First-principles data

crystal; system; functional; remark; enthalpy of reaction at 298 K [eV]
reaction Mo(PhMe)2(g) + 7 HCHO(g) → Mo(s) + 7 C2H2(g) + 7 CO(g) + 8 H2(g); -; ωB97M(2) with measured sublimation enthalpies; the same calculation in ωB97M-V missed its lab check; 14.88
reaction 3 Mo(PF3)6(g) + 2 SiH2I2(g) → Mo3Si(s) + SiI4(g) + 18 PF3(g) + 2 H2(g); -; ωB97M-V with measured sublimation enthalpies and rev-vdW-DF2's formation energy of the solid; this method missed its lab check; 5.33
reaction Ru(CH2CHCH2)2(cod)(g) + 28 H2O(g) → Ru(s) + 14 CO2(g) + 39 H2(g); cod: 1,5-cyclooctadiene; ωB97M-V with measured sublimation enthalpies; this method missed its lab check; 11.33
the reaction Mo(CO)6(g) + Si2H6(g) → MoSi2(s) + 6 CO(g) + 3 H2(g); -; ωB97M-V with measured sublimation enthalpies and rev-vdW-DF2's formation energy of the solid; this method missed its lab check; 0.25